Calculated properties

formula	space group	method	result
Rh2Sc5	C2/c	r2SCAN meta-GGA	mean Sc Bader volume 14.7 Å^3; mean Rh Bader volume 37.0 Å^3
C10H10Br2CdN2S2	Fdd2	r2SCAN meta-GGA	r2SCAN band gap before spin-orbit correction 2.84 eV
Ba5F5GaLiN3	Pnma	r2SCAN+SOC	band gap Eg including spin-orbit coupling (r2SCAN) 1.74 eV
Cs2O4PmTb	P2/m	r2SCAN meta-GGA	shortest Tb–O bond length 2.34 Å; shortest Pm–O bond length 2.40 Å; shortest Cs–O bond length 3.07 Å
Ba2FrNb3O10	P4/mmm	r2SCAN meta-GGA	energy separation between the two highest valence bands 0.00 eV
CsI4Na2Tl	P2/m	r2SCAN+rVV10 shifted to the HSE06 gap	real part of the refractive index at 589 nm with the electric field 4° off the a axis 2.00; real part of the refractive index for E ∥ b at 589 nm 2.01; refractive index at 589 nm nearly normal to the ab plane 2.08
Ag2CeF8Sr	Pmmm	r2SCAN meta-GGA	F 2p electron count per atom (filled states) 5.6; barycentre of the filled part of the F 2p band referenced to the valence band edge Ev -3.88 eV
Cl5Cs2MgTl	Immm	r2SCAN meta-GGA	r2SCAN band gap before spin-orbit correction 4.58 eV